Calculated properties

compound, system, functional, remark, result
"Ru(0001), with a quarter layer of O in hcp hollows (2×2)", "band of the symmetric C-H stretch of CH3 bonded to Si (3 modes per cell) at the reacting site after the step SiMe3(NMe2) → SiMe3* + NMe2*, 1.0 nm² cell", rev-vdW-DF2, not checked against measurements; the product may have lower forms, "integrated IR absorption intensity per cell, polarised along the surface normal 5.3 km/mol"
(101)-oriented alpha-cristobalite SiO2 with 4.9 Q3 Si-OH surface sites per nm², "band of the bend of OH bonded to Si (mixed with the motion of the slab's own bonds; one mode per cell) at the reacting site after the step O-SiMe3* + SiH2Cl2 → O-SiH2Cl* + SiMe3Cl (earlier: SiMe3(NMe2) binds at O-H and loses NMe2 as HNMe2), 1.6 nm² surface cell", DFT (PBEsol), "not checked against measurements; the product may have lower forms; less sure, as it couples to atoms that were held", "integrated IR absorption intensity per cell, polarised along the surface normal 37 km/mol"
amorphous InGaZnO4 with 6.9 OH per nm², "band of the skeletal bend at N bonded to two C and Si (the highest in wavenumber of 3 such; one mode per cell) at the reacting site before the step O-SiH2(NEt2)* + H2O → O-SiH2(OH)* + HNEt2 (earlier: SiH2(NEt2)2 binds at O-H and loses NEt2 as HNEt2), 1.2 nm² cell", DFT (PBEsol), "not checked against measurements; one small patch, and a learned potential made the glass", "integrated IR absorption intensity per cell, polarised along the surface normal 0.2 km/mol"
"NH2/NH-terminated β-Si3N4(0001) (6.0 NH2 nm⁻², 6.0 NH nm⁻²)", "band of the symmetric N-H stretch of weakly hydrogen-bonded NH2 bonded to Si (3 modes per cell) at the reacting site before the step N-H* + Mo(NtBu)2(NMe2)2 → N-Mo(NtBu)2(NMe2)* + HNMe2, 1.5 nm² surface cell", DFT (PBEsol), "not checked against measurements; rough, from few k-points", sum of the two in-plane components of the infrared intensity per cell 760 km/mol
hydroxylated m-HfO2(001) surface at a bridging OH coverage of 7.6 nm⁻², "band of the bend of OH bonded to two Hf (the highest in wavenumber of 4 such; 2 modes per cell) at the reacting site after the step O-H* + O-HfCl3* → (O)2HfCl2* + HCl (earlier: HfCl4 binds at O-H and loses Cl as HCl; one surface proton had also moved), 1.1 nm² surface cell", r²SCAN+rVV10, not checked against measurements; the product may have lower forms, "integrated IR absorption intensity per cell, polarised along the surface normal 0.3 km/mol"
"OH/H-terminated Si(100)-(2×1) (one of each per dimer, all OH on the same side of the dimer row)", "band of the antisymmetric Hf-Cl stretch of Cl bonded to Hf (one mode per cell) at the reacting site after the step O-H* + O-HfCl3* → (O)2HfCl2* + HCl (earlier: HfCl4 binds at O-H and loses Cl as HCl), 1.2 nm² surface cell", DFT (PBEsol), "not checked against measurements; the product may have lower forms; rough, from few k-points", sum of the two in-plane components of the infrared intensity per cell 32 km/mol
bare La2O3(0001) in its hexagonal phase, "band of the antisymmetric C-H stretch of CH3 bonded to N (the higher in wavenumber of 2 such; one mode per cell) at the reacting site after the step SiMe3(NMe2) → SiMe3* + NMe2*, 1.2 nm² surface cell", DFT (PBEsol), not checked against measurements; the product may have lower forms, "integrated IR absorption intensity per cell, polarised along the surface normal 6.6 km/mol"
"Ir(111), with a quarter layer of O in fcc hollows (2×2)", "band of the umbrella of CH3 bonded to Pt (the lower in wavenumber of 2 such; 2 modes per cell) at the reacting site after the step Pt(MeCp)Me3 → C9H15Pt* + H* (Pt(MeCp)Me3 dissociates at a C-H bond of the ring's methyl), 1.0 nm² surface cell", DFT (PBEsol), not checked against measurements; the product may have lower forms, "integrated IR absorption intensity per cell, polarised along the surface normal 1.5 km/mol"
"Mo(110), with half a layer of O in threefold hollows (2×1)", "band of the wag of NH2 bonded to Mo and N (one mode per cell) at the reacting site after the step N2H4 → NHNH2* + H* (N2H4 dissociates at a bond to H), 1.1 nm² cell", DFT (PBEsol), not checked against measurements; the product may have lower forms, "integrated IR absorption intensity per cell, polarised along the surface normal 10 km/mol"
clean (111) surface of rhodium, "band of the Hf-Cl stretch of Cl bonded to Hf (one mode per cell) at the reacting site after the step HfCl4 → HfCl3* + Cl*, 1.0 nm² surface cell", DFT (PBEsol), not checked against measurements; the product may have lower forms, "integrated IR absorption intensity per cell, polarised along the surface normal 21 km/mol"
OH-terminated 4H-SiC(0001) (one OH per surface Si atom), "band of the bend of OH bonded to Si (the higher in wavenumber of 2 such; one mode per cell) at the reacting site before the step O-H* + HfCl4 → O-HfCl3* + HCl, 1.0 nm² surface cell", DFT (PBEsol), "not checked against measurements; an idealized termination; rough, from few k-points", sum of the two in-plane components of the infrared intensity per cell 1500 km/mol
"AlN(0001), with NH2 on three in four of the top Al atoms and NH3 on the rest", "band of the wag of NH2 bonded to Al (mixed with the rock of NH2 bonded to Al; the 2nd highest in wavenumber of 4 such; 2 modes per cell), 1.0 nm² cell", DFT (PBEsol), not checked against measurements; the slab has an unscreened polarization field, "integrated IR absorption intensity per cell, polarised along the surface normal 0.0 km/mol"
hydroxylated α-Al2O3(0001) slab bearing 15.3 bridging OH per square nanometer of surface, "band of the O-H stretch of hydrogen-bonded OH bonded to two Al (the 4th highest in wavenumber of 4 such; one mode per cell) at the reacting site after the step O-H* + (O)2HfCl2* → (O)3HfCl* + HCl (earlier: HfCl4 binds at O-H and loses Cl as HCl, then the grafted group loses Cl as HCl to another O-H), 1.4 nm² surface cell", DFT (PBEsol), not checked against measurements; the product may have lower forms, "integrated IR absorption intensity per cell, polarised along the surface normal 0.2 km/mol"